Simulation summary

Task: estimate the DFT (PBEsol) result for a Ru self-adatom on Ru(0001) with 25 at.% Co in the outermost layer (remark: the added element's arrangement is assumed).
Answer: distance to the nearest Ru atom (at its lowest site) 2.35 Å, height above the clean surface's outermost atom (at its lowest site) 1.67 Å, Bader charge (at its lowest site) -0.05 e and magnitude of its Hirshfeld spin moment (at its lowest site) 0.02 μB